Computed values

tetragonal Ta4Nb4Ru (I4/mmm, #139) was studied in DFT (r2SCAN), where its spectral reflectance R(λ) at 450 nm equals 56 %, its spectral reflectance R(λ) at 550 nm equals 61 %, its spectral reflectance R(λ) at 633 nm equals 58 % and its spectral reflectance R(λ) at 650 nm equals 58 %.